Simulation summary

- barium platinum silicide (BaPtSi$_4$) (C2/m, no. 12): r2SCAN absorption of a small sphere in water (400 to 700 nm) 12 μm²/μm³, absorption of a small sphere in water (700 to 1350 nm) 3.7 μm²/μm³
- Zr3Ni6Zn2 (Im-3m): r2SCAN absorption of a small sphere in water (400 to 700 nm) 14 μm²/μm³, absorption of a small sphere in water (700 to 1350 nm) 3.7 μm²/μm³
- Ag-Al compound Ag$_5$Al$_3$ (P-1, no. 2): r2SCAN absorption of a small sphere in water (400 to 700 nm) 13 μm²/μm³, absorption of a small sphere in water (700 to 1350 nm) 3.5 μm²/μm³
- Hf-Zr-Ru compound Hf$_2$ZrRu$_3$ (P4/mmm, no. 123): r2SCAN absorption of a small sphere in water (400 to 700 nm) 11 μm²/μm³, absorption of a small sphere in water (700 to 1350 nm) 4.7 μm²/μm³
- Ca2YMg5 (I4/mmm): r2SCAN absorption of a small sphere in water (400 to 700 nm) 24 μm²/μm³, absorption of a small sphere in water (700 to 1350 nm) 5.6 μm²/μm³
- Mg-In-Ga compound Mg$_3$InGa (P2$_1$/m, no. 11): r2SCAN absorption of a small sphere in water (400 to 700 nm) 5.2 μm²/μm³, absorption of a small sphere in water (700 to 1350 nm) 1.6 μm²/μm³
- calcium nickel arsenide (CaNi$_5$As$_3$) (Cmcm, no. 63): r2SCAN absorption of a small sphere in water (400 to 700 nm) 24 μm²/μm³, absorption of a small sphere in water (700 to 1350 nm) 5.7 μm²/μm³
- Ru-Zr-In compound Ru$_2$ZrIn (Fm-3m, no. 225): r2SCAN absorption of a small sphere in water (400 to 700 nm) 9.5 μm²/μm³, absorption of a small sphere in water (700 to 1350 nm) 5.8 μm²/μm³
- Sc-Ir-Pt compound Sc$_3$Ir$_2$Pt (P4/mmm, no. 123): r2SCAN absorption of a small sphere in water (400 to 700 nm) 25 μm²/μm³, absorption of a small sphere in water (700 to 1350 nm) 4.0 μm²/μm³
- lanthanum scandium germanide (La$_3$ScGe$_2$) (Immm, no. 71): r2SCAN absorption of a small sphere in water (400 to 700 nm) 17 μm²/μm³, absorption of a small sphere in water (700 to 1350 nm) 5.6 μm²/μm³
- Ba2MgAg4Zn3 (P-4m2): r2SCAN absorption of a small sphere in water (400 to 700 nm) 25 μm²/μm³, absorption of a small sphere in water (700 to 1350 nm) 4.3 μm²/μm³
- Ta2RhCu (P4mm): r2SCAN absorption of a small sphere in water (400 to 700 nm) 9.2 μm²/μm³, absorption of a small sphere in water (700 to 1350 nm) 5.0 μm²/μm³
- Sc-Ti-Co compound ScTi$_4$Co$_5$ (P4/mmm, no. 123): r2SCAN absorption of a small sphere in water (400 to 700 nm) 8.1 μm²/μm³, absorption of a small sphere in water (700 to 1350 nm) 5.6 μm²/μm³
- Cu-Au-Zn compound CuAu$_3$Zn$_4$ (R-3m, no. 166): r2SCAN absorption of a small sphere in water (400 to 700 nm) 19 μm²/μm³, absorption of a small sphere in water (700 to 1350 nm) 0.98 μm²/μm³
- barium palladium gold germanide (Ba$_2$Pd$_4$AuGe$_3$) (P-4m2, no. 115): r2SCAN absorption of a small sphere in water (400 to 700 nm) 28 μm²/μm³, absorption of a small sphere in water (700 to 1350 nm) 6.6 μm²/μm³
- Y-Ni-Sn compound YNiSn (P-62m, no. 189): r2SCAN absorption of a small sphere in water (400 to 700 nm) 13 μm²/μm³, absorption of a small sphere in water (700 to 1350 nm) 3.6 μm²/μm³
- Y-Pd-Ga compound Y$_2$Pd$_5$Ga (I4mm, no. 107): r2SCAN absorption of a small sphere in water (400 to 700 nm) 16 μm²/μm³, absorption of a small sphere in water (700 to 1350 nm) 4.5 μm²/μm³
- Ba2Pd2Sn (Fdd2): r2SCAN absorption of a small sphere in water (400 to 700 nm) 23 μm²/μm³, absorption of a small sphere in water (700 to 1350 nm) 4.0 μm²/μm³
- Ir-Pd-Zn compound Ir$_2$PdZn$_4$ (I4/mmm, no. 139): r2SCAN absorption of a small sphere in water (400 to 700 nm) 19 μm²/μm³, absorption of a small sphere in water (700 to 1350 nm) 5.0 μm²/μm³
- La-Pd-In compound La$_4$PdIn$_3$ (P4/mmm, no. 123): r2SCAN absorption of a small sphere in water (400 to 700 nm) 19 μm²/μm³, absorption of a small sphere in water (700 to 1350 nm) 5.4 μm²/μm³
- SmNi2B2 (C2/c): r2SCAN absorption of a small sphere in water (400 to 700 nm) 19 μm²/μm³, absorption of a small sphere in water (700 to 1350 nm) 6.1 μm²/μm³
- yttrium indium sulfide (Y$_6$InS$_4$) (Cmcm, no. 63): r2SCAN absorption of a small sphere in water (400 to 700 nm) 33 μm²/μm³, absorption of a small sphere in water (700 to 1350 nm) 7.7 μm²/μm³
- La2Cu4AgGa3 (P-4m2): r2SCAN absorption of a small sphere in water (400 to 700 nm) 25 μm²/μm³, absorption of a small sphere in water (700 to 1350 nm) 5.1 μm²/μm³
- silver tin telluride (AgSnTe$_2$) (R-3m, no. 166): r2SCAN+rVV10 absorption of a small sphere in water (400 to 700 nm) 7.8 μm²/μm³, absorption of a small sphere in water (700 to 1350 nm) 4.7 μm²/μm³